Simulation summary

Within LAK ΔSCF on r2SCAN geometries, an O atom (neighbours In at 2.09 Å (which has 3 O), In at 2.20 Å (5 O), In at 2.30 Å (6 O); 3.23 Å from the defect) at an O vacancy (charge 0; the missing O was bonded to 3 In and 1 Ga; nearest metals In at 1.5 Å, In at 2.1 Å, In at 2.4 Å, Ga at 2.8 Å and In at 3.7 Å) in amorphous InGaZnO$_{4}$ quenched at 270 K/ps (remark: not checked against measurements; a learned potential made the glass) is found to have an O 1s core-level binding energy shift relative to the O average in the defect-free film of -0.84 eV.